{"formula": "amorphous indium zinc oxide with an atomic In:Zn ratio of 1:1", "case": "O atom (neighbours Zn at 2.02 Å (which has 4 O), In at 2.18 Å (6 O), In at 2.19 Å (5 O), In at 2.23 Å (6 O); 2.67 Å from the defect) at interstitial H (charge -1; as H on metal; nearest metals Zn at 1.7 Å, Zn at 1.8 Å, In at 2.2 Å, Zn at 3.3 Å and Zn at 3.3 Å)", "xc": "r2SCAN", "remark": "not checked against measurements; a learned potential made the glass; usually not the lowest form at this charge; includes a lasting rearrangement of the glass; without the cell's charged background, about 0.2 eV higher per unit of positive charge; with the core hole its sign may differ", "initial-state O 1s core-level shift (CLS) from the mean O binding energy in the defect-free film [eV]": -0.56, "O 1s binding energy shift in the initial-state approximation, relative to the same atom without the defect [eV]": -0.48}
{"formula": "gas-phase reaction Si(nPr)Cl3 + H2O → Si(nPr)Cl2(OH) + HCl", "xc": "ωB97M-V//PBE0-D3(BJ)", "remark": "not checked against measurements; the barrier from the reactants' complex may be much higher", "ΔH^‡ at 298 K for one step, referenced to isolated reactants [kJ/mol]": 72.6, "ΔG‡ (298 K, 1 bar), one step, relative to separated reactants [kJ/mol]": 120, "ΔG‡ (500 K, 1 bar), one step, relative to separated reactants [kJ/mol]": 153, "ΔG‡ (700 K, 1 bar), one step, relative to separated reactants [kJ/mol]": 185}
{"formula": "a free-standing (111) film of 5 cation layers cut from monoclinic (P21/c) Hf0.5Zr0.5O2", "case": "Hf and Zr in alternate planes, with 2 × (O replaced by 2 F) on each face per 49 Å² cell", "xc": "r²SCAN+rVV10", "remark": "not checked against measurements", "average M–O_4c bond length at the lower-vacuum-level surface [Å]": 2.19, "mean Bader charge on O atoms coordinated by 4 cations on the lower-vacuum-level face [e]": -1.35}
{"formula": "cubic In2O3", "case": "substitutional Rh impurity at the In site (RhIn), In site with S6 symmetry, neutral charge state", "xc": "r2SCAN", "Rh–O interatomic distance (6 closest O neighbours) [Å]": 2.08, "harmonic rhodium–oxygen stretch constant for the 6 closest oxygen atoms [eV/Å²]": 5.7}
{"formula": "Al(CH3)2Cl adsorbed on Al-terminated θ-CuAl2(001) precovered with 15.7 Al per nm²", "case": "supercell area of 1.46 nm²", "xc": "optB88-vdW//rev-vdW-DF2", "remark": "the same calculation in rev-vdW-DF2 missed its lab check on clean surfaces", "chemisorption or physisorption energy (negative if bound) [eV]": -1.24, "shift in adsorption energy vs. the clean surface (positive if weaker) [eV]": 0.14}
{"formula": "4H-SiC(0001):H", "case": "reaction H* + H* → H2(g) (recombinative desorption) at two neighbouring top atoms (Si-H and Si-H), 0.98 nm² supercell", "xc": "rev-vdW-DF2//r²SCAN+rVV10", "remark": "r2SCAN+rVV10 missed its lab check on barriers; a spin crossing wasn't calculated; a structure isn't fully relaxed; its electronic state is in doubt", "Ea,rev (from adsorbed products) [eV]": -0.02}
{"formula": "sapphire (Al2O3)", "case": "substitutional Cu impurity at the Al site (CuAl)", "xc": "HSE06", "remark": "this method missed its lab check on levels", "ZPL energy for hole capture by the -2 charge state [eV]": 5.11, "reorganisation energy λ for hole capture by a centre of charge -2 [eV]": 1.62, "⟨ħω⟩ (h⁺ capture, initial q = -2) [meV]": 64, "lower bound on the electron–phonon coupling strength (Huang–Rhys S) for hole capture at defect charge -2": 25.3, "classical nonradiative hole-trapping barrier (defect charge -2 before capture) [eV]": 1.89, "luminescence peak if a centre of charge -2 captures a hole radiatively [eV]": 3.50}
{"formula": "Ti monomer at a close-packed step on Cu(100)", "xc": "RPBE", "E(step foot) − E(terrace) [eV]": -0.589}
{"formula": "gaseous IrO2Cl", "case": "name: chlorodioxoiridium", "xc": "binary-encounter-Bethe (BEB) theory on Hartree-Fock orbitals with an ωB97M-V threshold", "remark": "not checked against measurements; its ionization threshold is unsure; Hartree-Fock's electronic state may differ from DFT's", "total electron-impact ionization cross section at 12 eV [Å²]": 0.107, "total electron-impact ionization cross section at 15 eV [Å²]": 0.611, "total electron-impact ionization cross section at 20 eV [Å²]": 2.36, "total electron-impact ionization cross section at 30 eV [Å²]": 5.43, "total electron-impact ionization cross section at 50 eV [Å²]": 8.32, "total electron-impact ionization cross section at 70 eV [Å²]": 9.22}
{"formula": "gaseous InMe(OEt)⁻", "case": "singlet, anion of: ethoxo(methyl)indium", "xc": "ωB97X-D3(BJ)", "zero-point energy EZP [eV]": 2.790}
{"formula": "acid dissociation [Pt(OH)5(H2O)]⁻ ⇌ [Pt(OH)6]²⁻ + H⁺ in aqueous solution", "xc": "r²SCAN-D4/SMD//B3LYP-D4 with 12 explicit outer waters", "remark": "the same calculation in ωB97M-V/SMD missed its lab check; the method's mean absolute error on like measurements is 2.6 log units", "negative base-10 logarithm of the acid dissociation constant at 25 °C": 5.7}
{"formula": "wurtzite AlN", "case": "substitutional Cd impurity at the Al site (CdAl), lowest-energy structure taken separately for each charge", "xc": "DD-r²SCAN", "remark": "not checked against measurements", "relaxation volume ΔV_rel of the 0 charge state [Å3]": 10.1, "strain derivative of the formation energy in charge state 0 under tensile biaxial strain in the (001) plane [meV/%]": -256, "dE_f/dε (uniaxial stress ∥ [100], tensile ε > 0, q = 0) [meV/%]": -91}
{"formula": "amorphous SiO2 with 4.1 OH per nm²", "case": "tetrakis(dimethylamido)molybdenum adsorbed on a full inhibitor layer of (dimethylamino)trimethylsilane (bound by SiMe3(NMe2) + H* → SiC3H9* + C2H7N; 2.8 per nm²), 1.45 nm² cell, gas at 10 Pa", "xc": "transition-state theory on ωB97M-V//r²SCAN+rVV10", "remark": "not checked against measurements; one patch of a glass that a learned potential made; the slab has a lower form; with estimated vibrations", "log₁₀ of the equilibrium fractional surface coverage of the undissociated molecule at 250 °C, reactions excluded": -9.6}
{"formula": "bare W(110)", "case": "reaction HfCl4 → HfCl3* + Cl* at a full inhibitor layer of 1,2-ethanedithiol (bound by ethanedithiol → C2H4* + 2 S* + H2; 2.0 per nm²), 1.48 nm² cell, gas at 10 Pa", "xc": "transition-state theory on optB88-vdW//r²SCAN+rVV10", "remark": "not checked against measurements; an unconfirmed saddle; the inhibitors move aside, over an unknown barrier; the product can fall back, so it assumes a further step that takes 1 s; with estimated vibrations", "log10 of the net turnover frequency in s⁻¹ at 150 °C, neglecting competing reactions": -3.9, "log10 of the net turnover frequency in s⁻¹ at 250 °C, neglecting competing reactions": -5.9, "log10 of the net turnover frequency in s⁻¹ at 350 °C, neglecting competing reactions": -7.1}
{"formula": "CH3C(C)O(a) → CH3CC(a) + O(a) on the Al-terminated (100) face of RuAl", "xc": "rev-vdW-DF2", "remark": "this method missed its lab check", "forward activation barrier from the adsorbed reactant [eV]": 1.47}
{"formula": "Cl/Si0.5Ge0.5(100)-(2×1) at a coverage of 1 Cl per dimer atom", "case": "one impact of a neutral 25 eV Ar atom, incident along the normal, on a line that passes 0.53 Å from Cl 2.0 Å above the top and 1.22 Å from Ge at the top, slab at 0 K, depths below the host's highest atom, negative above it", "xc": "r²SCAN molecular dynamics", "remark": "one trajectory, not a mean", "kinetic energy of the substrate at t = 205.9 fs [eV]": 6.49, "kinetic energy of the substrate at t = 331.9 fs [eV]": 5.65}